DFT results

* C6H8Cl2N2O2Zn (space group Pc): HSE calculated E_gap 5.84 eV
* orthorhombic RbK₆O₂ (space group Ibam): HSE calculated E_gap 0.00 eV
* cubic Hf₆In₂N (space group Fm3̄m): r²SCAN calculated E_gap 0.00 eV
* monoclinic SrSb₂B₄O₁₂ (space group C2/c): HSE calculated E_gap 5.44 eV
* cubic Li₂EuPb (space group Fm3̄m): HSE calculated E_gap 0.00 eV
* orthorhombic CoNi₆Pt₅ (space group Immm): r²SCAN calculated E_gap 0.00 eV
* monoclinic K₂NHS₂O₇ (space group P2₁/c): HSE calculated E_gap 7.35 eV
* monoclinic AgAuTeSe₃ (space group P2₁/m): HSE calculated E_gap 0.23 eV
* hexagonal VRuAs (space group P6̄2m): HSE calculated E_gap 0.00 eV
* monoclinic Rb₃ThF₇ (space group Cm): HSE calculated E_gap 8.02 eV
* rhombohedral Tl₂YInBr₆ (space group R3): HSE calculated E_gap 3.37 eV
* TlI2Br6 (space group C2/c): r2SCAN+rVV10 calculated E_gap 0.00 eV
* tetragonal BaFe₂AsP (space group I4mm): HSE calculated E_gap 0.17 eV
* NaCl-type InAs: HSE calculated E_gap 0.00 eV; vs experiment: InAs (phase not stated): band gap 0.36 eV (typical value)
* rhombohedral KLi₂CeCl₆ (space group R3): HSE calculated E_gap 4.85 eV
* orthorhombic ScCu₃ (space group Pmmn): r²SCAN calculated E_gap 0.00 eV